Computed values

According to DFT (r2SCAN), Sc4IrPd2Zn (R-3m) has a total DOS at the Fermi energy calculated with SOC of 0.51 per eV per atom.
According to DFT (r2SCAN), MgPt₂Si (Cmcm) has a total DOS at the Fermi energy calculated with SOC of 0.23 per eV per atom and an E_coh with spin-orbit coupling of 4.96 eV per atom.
According to DFT (r2SCAN), Zr₄PdAu (P4/mmm) has a total DOS at the Fermi energy calculated with SOC of 0.57 per eV per atom.
According to DFT (r2SCAN), Sc₄AuC₂Sb (P6̄m2) has a total DOS at the Fermi energy calculated with SOC of 0.36 per eV per atom.
At the DFT (r2SCAN) level, Ca₃Sn (P6₃/m) shows a total DOS at the Fermi energy calculated with SOC of 0.30 per eV per atom.
According to DFT (r2SCAN), HfNiPtZn (I4̄m2) has a total DOS at the Fermi energy calculated with SOC of 0.30 per eV per atom and an E_coh with spin-orbit coupling of 4.99 eV per atom.
According to r2SCAN+U, Ba₂Cu₂CoAmO₇ (Pmm2) has a total DOS at the Fermi energy calculated with SOC of 0.19 per eV per atom.
According to DFT (r2SCAN), ZnPt₁₂O₁₆ (Fm3̄) has a total DOS at the Fermi energy calculated with SOC of 0.43 per eV per atom and an E_coh with spin-orbit coupling of 4.40 eV per atom.
At the r2SCAN+rVV10 level, Y₃SbP (Pnma) shows a total DOS at the Fermi energy calculated with SOC of 0.55 per eV per atom.
At the DFT (r2SCAN) level, Hf₂Fe₃Si₄ (Cmce) shows a total DOS at the Fermi energy calculated with SOC of 0.40 per eV per atom and an E_coh with spin-orbit coupling of 5.46 eV per atom.
According to DFT (r2SCAN), CaCuSn (Imm2) has a total DOS at the Fermi energy calculated with SOC of 0.35 per eV per atom.
At the DFT (r2SCAN) level, La₂PdPt₃As₄ (P4̄m2) shows a total DOS at the Fermi energy calculated with SOC of 0.27 per eV per atom.
At the DFT (r2SCAN) level, MgPt4Zn3 (I4/mmm) shows a total DOS at the Fermi energy calculated with SOC of 0.22 per eV per atom and an E_coh with spin-orbit coupling of 4.02 eV per atom.
According to DFT (r2SCAN), K₂Tl₃OsO₆ (C2/m) has a total DOS at the Fermi energy calculated with SOC of 0.21 per eV per atom.
At the DFT (r2SCAN) level, ZrRhIrSn (I4̄m2) shows a total DOS at the Fermi energy calculated with SOC of 0.18 per eV per atom.
According to DFT (r2SCAN), Y₆PaO₁₂ (R3̄) has a total DOS at the Fermi energy calculated with SOC of 0.52 per eV per atom.